Simulation summary

According to CCSD(T)//ωB97X-D3(BJ), the gas-phase dissociative ionization e⁻ + SH(OiPr) → S(OiPr)⁺ + H + 2 e⁻ (remark: not checked against measurements) has a minimum energy thermochemically required for the reaction at 0 K of 11.71 eV.
At the r2SCAN+rVV10 level, an O atom (bonded to 2 Si of the surface) of reacted MeSO3H (split into CH4O2S (with no bond to the surface) and O (on Si)) on silicon (100) surface (2×1) whose dimers each carry one hydrogen atom and one OH group, with all the groups on the same side of the row (coverage 0.85 × 10¹⁴ cm⁻²) (remark: other products may be lower) shows a closest O–Si contact distance to the surface of 1.65 Å, a d_max(O–Si) to the surface of 1.66 Å and a height along the surface normal, measured from the adsorbate-free slab's topmost heavy atom of -0.9 Å.